r²SCAN run on RbK2YI6 (space group R-3) finished: average volume per atom = 50.0 Å³/atom
r²SCAN-L run on Ga4PAs3 (space group P-4m2) finished: average volume per atom = 22.2 Å³/atom
PET-OMat-S (machine-learned potential) run on AgTlSSe (space group I212121) finished: average volume per atom = 28.3 Å³/atom
vdW-DF-cx run on V6RhNi (space group Pm-3) finished: average volume per atom = 12.9 Å³/atom
GGA-PBEsol run on CuAl5 (space group P-3m1) finished: average volume per atom = 15.3 Å³/atom
r²SCAN+SOC run on ScHf2Pt3 (space group P4/mmm) finished: average volume per atom = 18.2 Å³/atom
r²SCAN run on Cu3RhAl4 (space group Cmmm) finished: average volume per atom = 13.0 Å³/atom
GGA-PBEsol run on Mg2SeS (space group P4/nmm), 2 + 2 superlattice finished: average volume per atom = 18.8 Å³/atom
BEEF-vdW run on NbV3Pd8 (space group C2/m) finished: average volume per atom = 15.1 Å³/atom
GGA-PBEsol run on RbTaSI2Cl2 (space group C2) finished: average volume per atom = 34.2 Å³/atom
HSEsol run on BeHg4S4Te (space group R3m) finished: average volume per atom = 24.4 Å³/atom
PET-OMat-S (machine-learned potential) run on ScCo4Zn (space group F-43m), under uniaxial strain of +3% in the [111] direction finished: average volume per atom = 13.1 Å³/atom